Computed values

## rhombohedral Co3Ag2Cu2 (space group R3m), Ni replacing Cu (site 2 of 2), 25% Ni doping
SCAN+rVV10 results
density of states within about 0.4 eV of the Fermi energy: 0.678 states/eV per atom
spin polarization near the Fermi level: -58.65 %
total spin moment ms of the cell: 11.57 μB
maximum atom-resolved spin moment: 1.938 μB

## orthorhombic CaFe2Al3 (space group Cmcm), neutral Ca vacancy defect, cell size N_atoms = 24
HSE06 hybrid DFT results
density of states within about 0.4 eV of the Fermi energy: 0.328 states/eV per atom
spin polarization near the Fermi level: 3.51 %
total spin moment ms of the cell: 16.94 μB
maximum atom-resolved spin moment: 2.492 μB

## orthorhombic BaCoGa4 (space group Pmma), Au replacing Co, sublattice concentration 1/4
r2SCAN meta-GGA results
density of states within about 0.4 eV of the Fermi energy: 0.376 states/eV per atom

## trigonal ordered PtS0.75Te1.25 (space group P3m1), Br replacing Te (site 2 of 5), sublattice concentration 1/20
SCAN+rVV10 results
density of states within about 0.4 eV of the Fermi energy: 0.324 states/eV per atom